Simulation summary

Compound  Symmetry  Case  Functional  Remark  Result
bare Pt(111)  -  ordered monolayer of the phosphonic acid C10H6F17O3P (R-PO(OH)2 → RPO3H* + ½ H2, R = 1H,1H,2H,2H-perfluorodecyl), 3.75 molecules per nm², 1 per cell  rev-vdW-DF2  this kind of calculation missed its lab check; such changes were mostly too negative  work function change upon coating 0.01 eV
a (001) superlattice of perovskite BaTiO3 and BaZrO3  -  1 and 1 cation planes in turn, stress-free, space group Pmc21, pseudocubic axes a ≤ b, single domain at 0 K and fixed strain  LDA  the same calculation in r2SCAN+rVV10 missed its lab check; the cell is polar, so this may be a frozen ferroelectric's response  cross-plane relative permittivity ε_r between applied fields of ±1 MV/cm 56.9; P(1 MV/cm) − P(0) normal to the layers 4.95 μC cm⁻²; volumetric energy density on charging to 1 MV cm⁻¹ perpendicular to the layer planes 2.43 J/cm³
a-In–Ga–Zn–O with cation ratio In:Ga:Zn = 3:2:1  -  H on metal at an O vacancy holding one H (charge +1)  r2SCAN  such values missed their lab check, which had only other elements; a learned potential made the glass; some sites include a lasting rearrangement of the glass  avg. absolute ²H QCC (C_Q, 25 sites) 0.055 MHz; min. absolute ²H QCC (C_Q, 25 sites) 0.020 MHz; ²H C_Q magnitude (max. of 25 sites) 0.090 MHz; standard deviation (1σ) of the magnitude of the ²H quadrupolar coupling constant C_Q over 25 sites 0.019 MHz; average absolute quadrupolar coupling constant C_Q of H-2, 3 sites bonded to 1 Ga and 1 Zn 0.080 MHz; mean magnitude of the nuclear quadrupole coupling constant C_Q of ²H over the 7 sites bonded to 2 In 0.042 MHz
initially bare diamond(100), with symmetric dimers (2×1), after adsorbing 7.9 HCl per nm²  -  removal of one surface atom as CCl(g), 1.01 nm² cell  RPBE//r2SCAN+rVV10  not checked against measurements; an upper bound; r2SCAN+rVV10's magnetism here may be an artefact  energy cost of removal at the easiest site found, with any ligands abstracted from the surface 7.81 eV
vacancy on an O site with H incorporated, near the interface of Al2O3 on GaAs(001) with Ga termination  -  0.1 Å into the amorphous Al2O3 from interface 1, the upper cation-terminated (001) face of GaAs against Al2O3  r2SCAN  one site in one model; includes a wider rearrangement of the stack; a lower structure may be missing; its depth differs with its charge; not checked against measurements  E_bind(H) (relative to the isolated atom, ε_F at the VBM of GaAs, positive if exothermic) 2.49 eV; E_bind(H) (isolated-atom reference, exothermic positive, E_F at midgap of GaAs) 2.06 eV
non-crystalline Ga-Zn oxide of metal composition Ga:Zn = 5:1  -  Ga atom (bonded to 4 O at 1.81 to 1.88 Å), defect-free, melt-quenched sample 3  r2SCAN with semicore states  such values missed their lab check; a learned potential made the glass  ⁷¹Ga quadrupole coupling C_Q (eQV_zz/h) 26.3 MHz
non-crystalline Ga-Zn oxide of metal composition Ga:Zn = 1:1  -  O atom (neighbours Ga at 1.81 Å (which has 4 O), Zn at 1.85 Å (4 O), Zn at 1.91 Å (4 O)), quenched, defect-free, sample ID 8, 1 eV broadening applied, energy calibrant: measured ZnO peak  r2SCAN with a full core hole  such values missed their lab check; a learned potential made the glass  rising-edge energy at 0.25 Mb in the O K-edge absorption spectrum 532.33 eV; center of gravity of the O K-edge absorption from 528 to 548 eV 538.95 eV; energy of the 1st of 3 peaks in the oxygen K-edge X-ray absorption spectrum 535.9 eV; energy of the 2nd of 3 peaks in the O K-edge XANES 540.5 eV; O K-edge XAS peak energy E_peak (3rd of 3) 543.5 eV
a free-standing (101) film of 6 cation layers cut from tetragonal (P42/nmc) Hf0.5Zr0.5O2  -  indexed on a 3.6 × 3.6 × 5.2 Å cell, Hf and Zr in alternate planes, with 2 H2O taken up on each face, doped with 2 Y for Hf and 1 O vacancy per 45 Å² cell, dopants in the second cation layer at the face with the higher vacuum level before doping  one-shot HSE06 on r2SCAN+rVV10 orbitals and geometries  the same calculation in r2SCAN+rVV10 missed its lab check  segregation energy relative to the middle of the film (negative = favorable) -0.065 eV per Y
an intermediate of the gas-phase ligand exchange NbCp(CO)4 + AlCl3 → NbCl(CO)4 + AlCpCl2  -  singlet, with both the old and the new bonds  r2SCAN-D4//ωB97X-D3(BJ)  not checked against measurements  relative enthalpy ΔH at 298 K (isolated reactants taken as zero) 2.3 kJ mol⁻¹
α-cristobalite SiO2(101) with a single-silanol density of 4.9 nm⁻²  -  band of the O-H stretch of OH bonded to Si (2 modes per cell) at the reacting site after the step Ga-O-H* + HfCl4 → Ga-O-HfCl3* + HCl (earlier: GaMe3 binds at O-H and loses Me as CH4, then H2O replaces the grafted group's Me with OH, releasing CH4 (twice)), 1.6 nm² supercell  r2SCAN+rVV10  such values missed their lab check in r2SCAN+rVV10; the product may have lower forms  ν̃_harm of the band's lowest-wavenumber component 3808 cm^-1; ω_harm (highest mode of the band) 3818 cm^-1; harmonic infrared absorption frequency for surface-normal polarisation 3816 cm^-1; harmonic wavenumber ν̃ probed by an in-plane electric field 3810 cm^-1
AlMo3  Pm-3n  P interstitial migration  RPBE + harmonic transition-state theory on rescaled r2SCAN geometries and vibrations  not checked against measurements; most of the impurity would be trapped at vacancies, so a measured diffusivity would be lower  log10 diffusivity (m²/s, T = 100 °C) -9.6; log10 diffusivity (m²/s, T = 400 °C) -8.3; log10 diffusivity (m²/s, T = 800 °C) -7.8; Arrhenius activation energy E_a of diffusion at 400 °C 0.21 eV; log₁₀ of the diffusivity prefactor in m²/s at 400 °C -6.8
(0001) surface of LaF3  -  ligand transfer F* + BCl3 → Cl* + BFCl2, which hands Cl to a top La atom (originally bonded to 9 F; already with 1 Cl in place of as many F), surface unit cell of 1.33 nm²  transition-state theory on HSE06-D3(BJ)//r2SCAN+rVV10  r2SCAN+rVV10 missed its lab check on barriers; a lower path may exist; other bonds change too  base-10 logarithm of the forward rate constant in s⁻¹ at 150 °C, with the adsorbed state as the initial state 6.0; base-10 logarithm of the forward rate constant in s⁻¹ at 250 °C, with the adsorbed state as the initial state 7.3; base-10 logarithm of the forward rate constant in s⁻¹ at 350 °C, with the adsorbed state as the initial state 8.2
cleavage of the Ga–O bond of [Ga(OH)3-OSi(OH)3]⁻ (a cluster model for gallium silicate) by HF2⁻ in water  -  3 added explicit waters, c(etchant) = 1 mol/L, via initial addition of the new group to the metal  B3LYP-D4/C-PCM  this method missed its lab check; continuum solvation is poor at so high a charge; the metal has fewer neighbors than in many solids, so may react far more easily than its film; the metal may hold too few waters; ωB97M-V's barriers on metals are below measured ones; forms with a further bridge, which can be much lower, were left out  Gibbs free energy rise ΔG (25 °C, between the two barrier-defining points of ωB97M-V) 40.9 kJ mol⁻¹
TaC  Fm-3m  free-standing 0.89 nm thick (100) film, 4 atomic layers, 300 K, current along [011]  r2SCAN  not checked against measurements  ballistic conductance per unit width 11.6 G₀/nm; conductance per unit cross-section in the ballistic limit 1.01 ×10¹⁵ S/m²; conductance per unit cross section relative to bulk in the ballistic limit 0.937; conductivity ratio σ/σ_bulk assuming equal, constant relaxation times 0.825
tetragonal rutile tin dioxide  -  B substitutional on Sn (B_{Sn}), -1 charge state, B relaxes to an interstitial-like position next to the vacated site  PBEsol (partly with r2SCAN force constants) + T-matrix  not checked against measurements; the defect's scattering is probably a little low; a charged defect's resonance can depend on the cell's size  lowest resonant phonon-scattering frequency, sharp or broad, from the scattering phase shifts 2.7 THz
interstitial C at the asymmetric 61.9° grain boundary (1 -5 5)/(-7 -1 1) (Σ17) in fluorite CoSi2  -  site ranked 2 of 107 from the most stable by a learned potential, 0.99 solute atoms per nm²  r2SCAN  not checked against measurements; may depend on the cell's size  solute segregation energy with respect to its preferred site in bulk CoSi2 (negative = favourable) -0.70 eV
H at the coincidence interface of Mo(110) with two sheets of graphene  -  one solute atom per 1.12 nm², matched at 16:22 surface cells, rotated by 6.2°, graphene strained by -0.1% and -2.6%  r2SCAN+rVV10  not checked against measurements; an idealized interface, with no sites tried inside the graphene  free-surface segregation energy from an interstitial site in bulk Mo (negative if bound) (solute on the graphene fracture surface) 0.68 eV
bare α-Al2O3(1-102)  -  ordered monolayer of the amine C6H7N (R-NH2 → RNH2*, R = phenyl), 4.11 molecules per nm², 2 per cell  rev-vdW-DF2  -  mean number of adsorbate–substrate bonds 1 per molecule; mean d(N_mol–Al_surf) 2.04 Å
dimerized Si0.5Ge0.5(100)-(2×1) with all dimer atoms singly capped by chlorine  -  etch step (*Ge)(*Si)GeCl2 → the surface without it + GeCl2(g) (GeCl2 leaving; once the site has reacted with 1 HCl), at the Ge that starts bonded to Cl at 2.17, Cl at 2.18, Si at 2.41 and Ge at 2.45 Å, whose 2.41 Å bond breaks, whose 2.45 Å bond breaks, 1.22 nm² cell  rev-vdW-DF2//r2SCAN+rVV10  not checked against measurements; includes the strain of a crowded layer; one random arrangement of the alloy  reaction energy to the pre-desorption adsorbed state 0.74 eV
substitutional Sc at the Ti site 4.2 Å below the Al-terminated γ-TiAl(110) surface  -  orientation given in four-atom-cell notation  rev-vdW-DF2  -  h_Sc above the clean-surface top atomic plane -4.11 Å; off-centre displacement of the scandium atom 0.04 Å; nearest Sc–Ti separation 2.85 Å; nearest Sc–Al separation 2.88 Å; Bader charge of the scandium atom 1.04 e; largest host-lattice atomic displacement u_max 0.11 Å
a shorted capacitor of wurtzite AlN (0001) between Al(111) electrodes  -  12 cation planes thick, fcc Al strained to fit the film, abrupt single-domain model  RPBE on r2SCAN+rVV10 geometries  the same calculation in HSE06 missed its lab check; an electrode reconstructed  electron barrier height for polarization directed away from the interface 1.90 eV; n-type Schottky barrier with polarisation pointing towards the interface 2.00 eV; Φ_p (P pointing away from the interface) 2.45 eV; hole SBH at the interface on the head side of the polarization vector 2.35 eV
reaction NiCp(NO)* → Ni(NO)* + (Cp)* on Ni/Si-terminated NiSi(111) precovered with 1.9 (Cp) per nm²  -  1.54 nm² surface supercell  optB88-vdW//rev-vdW-DF2  the same calculation in rev-vdW-DF2 missed its lab check on clean surfaces' barriers; the surface itself rearranges; only an estimate, as no saddle converged; the clean surface's cell may differ in width  transition-state energy relative to that on the clean surface, both referenced to the gas phase 0.25 eV
β-Si3N4  P63/m  Mg on Si's site next to Ti on Si's site, net spin 0 μB at charge 0 and 1 μB at charge -1, in a metastable form at charge -1  HISS  one vibration describes it poorly; such values missed their lab check  effective vibrational energy ħΩ of the charge 0 state along the 0/-1 configuration coordinate 99 meV; mean number of phonons emitted (Huang–Rhys factor) on relaxing in charge state -1 from the charge 0 geometry 84; effective vibrational energy ħΩ of the charge -1 state along the 0/-1 configuration coordinate 38 meV
germanium  Fd-3m  lead impurity on a germanium site at a pure-edge Lomer dislocation, Burgers vector 1/2⟨110⟩, line along ⟨110⟩, glide plane (001), core structure: 5/7 ring, one defect per 16.1 Å of line  dielectric-dependent r2SCAN hybrid on r2SCAN geometries  the same calculation in r2SCAN missed its lab check in Si; an electronic state is unsure; the crystal between the cell's cores is strongly sheared  binding energy to the dislocation in charge state 0 (positive = attractive) 1.00 eV